Simulation summary

Formula; System; Functional; Remark; Result
chlorine at the coincidence interface joining Cu(111) to a graphene bilayer; one solute in every 0.66 nm², 12:13 surface cells coincident, 16.1° twist, graphene lattice strained by -1.5% and -1.5%; RPBE+D4; "not checked against measurements; an idealized interface, with no sites tried inside the graphene"; solute binding energy at the most stable site relative to a substitutional site in bulk Cu, negative if bound -2.36 eV
In at the Σ3 (111)[1-10] symmetric tilt grain boundary in fcc Cu; substituting for Cu 2.1 Å from the boundary plane, one solute atom per 0.66 nm²; r2SCAN; this method missed its lab check; E_seg vs. substitutional solute in bulk Cu (E_seg < 0: segregation favored) 0.03 eV